Formula & Symmetry & System & Method & Remark & Lattice thermal conductivity [W/(m K)] & Isotopically pure lattice thermal conductivity [W/(m K)] & Lattice thermal conductivity in 100 nm grains [W/(m K)] & Lattice thermal diffusivity [mm²/s] & Isochoric heat capacity [MJ/(m³ K)] & Heat capacity weighted anharmonic linewidth percent of frequency \\
\hline
monoclinic cerium niobate & - & 300 K & r2SCAN+U & - & 3.1 & 3.1 & 2.5 & 1.3 & 2.37 & 3.4 \\
RbEu2F8 (rubidium europium fluoride) & C2/m & 300 K & r²SCAN & metallic, and in good metals electrons carry most of the heat; the lattice part leaves out scattering by electrons, so may be too high & 2.1 & 2.1 & 1.8 & 0.85 & 2.48 & 3.8 \\